r2SCAN+D4 gives Ga2SbPAs2 (P3m1) (remark: doubtful: it includes the strain energy of another functional's geometry) a ΔEf of -0.17 eV atom⁻¹.
LDA gives CoFe (Cmme) a net magnetic moment μ of 2.03 μB per atom. In experiments on CoFe (CuZn type, Pm-3m), the saturation moment per atom is 2.35 μB (0 K, ordered state).
HSE06+D3(BJ) gives C₅H₃I₂N (Fmm2) a calculated lowest direct band-gap energy E_dir of 4.406 eV.
MACE-MPA-0 (machine-learned potential) gives Ti6Cr7 (R-3m) a ΔEf of -0.01 eV atom⁻¹.